DFT results

transition-state theory on r2SCAN+rVV10 (no better than guessing on published processes) run on bare Mo(110) versus amorphous Si3N4 with 4.3 NH2 and 4.3 NH per nm², initial uptake of bis(ethylbenzene)molybdenum after the inhibitor 3-hexyne (100 Pa; a full layer wherever it stays), precursor at 10 Pa (remark: this method missed its lab check on sticking probabilities; first steps on ideal surfaces, not a film's selectivity; one patch of a glass that a learned potential made; the slab has a lower form; this approach missed its lab check on selectivity; uptake on Mo(110) is rough; uptake on Si3N4 is rough) finished: log10 of the uptake rate on Mo(110) over that on Si3N4 (150 °C) = -0.6, log10 of the uptake rate on Mo(110) over that on Si3N4 (250 °C) = -0.3, log10 of the uptake rate on Mo(110) over that on Si3N4 (350 °C) = -0.1